DFT (PBE) predicts that a (100)-oriented surface of LaScSi [I4/mmm, no. 139] (thickness t = 6.5 Å) has a mean distance to the closest neighbouring atom of 2.918 Å, a distance between the top and bottom atomic planes of the slab of 4.980 Å and a smallest interatomic separation of 2.740 Å.
DFT (PBE) gives a (010)-oriented surface of ZrTiS4 [P2_1/m, no. 11] (thickness t = 5.5 Å) (remark: doubtful: it includes the strain energy of another functional's geometry) a γ_surf of 0.6 J m⁻².
RPBE gives a neutral Li interstitial in open-framework Si (Si24) [Cmcm] (36-atom cell, from the pure elements) (remark: doubtful: it includes the strain energy of another functional's geometry) an E_f of 0.0 eV.
DFT (PBE) predicts that LaSi [Cmcm] has a DOS near EF (about ±0.2 eV) of 0.753 states/eV per atom.